First-principles data

crystal & experiment & theory & result \\
\hline
Ba(110) on Ni2Si(101) (Co2Si structure) & - & r²SCAN+rVV10 & work of interfacial separation per unit area 2.18 J/m^2; W$_{adh}$ (upper limit 2 × metal surface energy) 0.80 J/m^2; equilibrium wetting angle θ$_{eq}$ 0 deg; interfacial distance 2.16 angstrom \\
Al(111) on SiO2(001) (α-cristobalite structure) & Al on SiO2 (amorphous): Schottky barrier for electrons = 3.2 eV (film, oxide grown on silicon) & r²SCAN+rVV10 with HSE06 band edges & electron barrier height 2.87 eV \\